- La2GaTe (R-3m): PBEsol min. optical phonon freq. at Γ (imag. as negative) 94.98 cm⁻¹
- Cs2MgSnTe4 (I-42m): PBEsol min. optical phonon freq. at Γ (imag. as negative) 40.13 cm⁻¹, mean high-frequency relative permittivity 6.637, orientationally averaged refractive index in the long-wavelength limit 2.576
- Hg₂ZnSTe₂ (I4̄m2, #119): PET-OMAD-S+D3(BJ) (machine-learned potential) min. optical phonon freq. at Γ (imag. as negative) 23.59 cm⁻¹
- CoNiCuAl₂ (P3m1, #156): PET-OMat-S (machine-learned potential) min. optical phonon freq. at Γ (imag. as negative) 136.0 cm⁻¹
- SrPtWO6 (P312): PBEsol min. optical phonon freq. at Γ (imag. as negative) 95.62 cm⁻¹
- Nb2Te3 (P21/m): PET-OMAD-S (machine-learned potential) min. optical phonon freq. at Γ (imag. as negative) 67.63 cm⁻¹
- Sr₄Ca₃Au₂ (C2/m, #12): PBEsol min. optical phonon freq. at Γ (imag. as negative) 34.40 cm⁻¹
- KBiSTe (R3m): PET-OMAD-S (machine-learned potential) min. optical phonon freq. at Γ (imag. as negative) 69.13 cm⁻¹